First-principles data

| compound | case | functional | remark | free-surface segregation energy from an interstitial site in bulk TiSi2 (negative if bound) (solute on the Ta fracture surface) [eV] |
|---|---|---|---|---|
| interstitial H at the coincidence interface of C54 TiSi2(001) with bcc Ta(110) | one solute atom per 1.18 nm², matched at 6:15 surface cells, rotated by 10.7°, Ta strained by 1.6% and 0.2%, with a the shortest axis and c the longest | r²SCAN | not checked against measurements; an idealized interface, with no sites tried inside the Ta; the conductor would break within itself first | -1.66 |